First-principles data

crystal	theory	remark	thermodynamic threshold energy at 0 K [eV]
gas-phase dissociative ionization e⁻ + W(vinyl)F5 → WF5⁺ + C2H3 + 2 e⁻	r²SCAN-D4//ωB97X-D3(BJ)	not checked against measurements	11.25
the gas-phase dissociative electron attachment e⁻ + MoO2Cl2(NHMe2) → MoOCl2(NHMe2)⁻ + O	PBE0-D3(BJ)//ωB97X-D3(BJ)	not checked against measurements	4.44
gas-phase dissociative ionization e⁻ + InMe(NEtMe) → InMe⁺ + NEtMe + 2 e⁻	PBE0-D3(BJ)//ωB97X-D3(BJ)	not checked against measurements	8.31
cleavage of the SiH2–vinyl bond upon electron attachment to the isolated molecule to give SiH2 and the C2H3⁻ anion	B2GP-PLYP-D3(BJ)//ωB97X-D3(BJ)	not checked against measurements	2.65
gas-phase dissociative electron attachment e⁻ + TiCl2(NEt2) → TiCl(NEt2) + Cl⁻	r²SCAN-D4//ωB97X-D3(BJ)	not checked against measurements	1.34
the gas-phase ion-pair formation e⁻ + Te(SiH3)Cl → Te(SiH3)⁺ + Cl⁻ + e⁻	ωB97M-V//ωB97X-D3(BJ)	not checked against measurements	7.43
dissociative ionization of gas-phase AsBr2 by electron impact to give AsBr⁺ + Br + 2e⁻	PBE0-D3(BJ)//ωB97X-D3(BJ)	not checked against measurements	11.45
dissociative (e,2e) reaction of gas-phase AsOF2 leading to neutral AsOF and the F⁺ ion	B2GP-PLYP-D3(BJ)//ωB97X-D3(BJ)	not checked against measurements	19.56
dissociative (e,2e) reaction of gas-phase SnFI3 leading to neutral SnI3 and the F⁺ ion	B2GP-PLYP-D3(BJ)//ωB97X-D3(BJ)	not checked against measurements	21.75
the gas-phase ion-pair formation e⁻ + SiCl2Br2 → SiCl2Br⁺ + Br⁻ + e⁻	B2GP-PLYP-D3(BJ)//ωB97X-D3(BJ)	not checked against measurements	8.31
gas-phase dissociative ionization e⁻ + TaEtCl4 → TaCl4 + C2H5⁺ + 2 e⁻	ωB97M-V//ωB97X-D3(BJ)	not checked against measurements	10.15
electron-attachment-induced fragmentation of vapor-phase RuOF3 into RuF3⁻ and neutral O	B2GP-PLYP-D3(BJ)//ωB97X-D3(BJ)	not checked against measurements	1.25
the gas-phase dissociative ionization e⁻ + Ta(NtBu)(NH2)3 → Ta(NH2)3 + NtBu⁺ (rearranged) + 2 e⁻	r²SCAN-D4//ωB97X-D3(BJ)	not checked against measurements	12.04
the gas-phase dissociative ionization e⁻ + SiF2(NH2) → SiF2⁺ + NH2 + 2 e⁻	B2GP-PLYP-D3(BJ)//ωB97X-D3(BJ)	not checked against measurements	13.21
SiH3⁺ + In + 2e⁻ fragmentation channel of gas-phase In(SiH3) under electron ionization	B2GP-PLYP-D3(BJ)//ωB97X-D3(BJ)	not checked against measurements	10.08
dissociative ionization of gas-phase OsOF3 by electron impact to give OsOF2⁺ + F + 2e⁻	ωB97M-V//ωB97X-D3(BJ)	not checked against measurements	13.41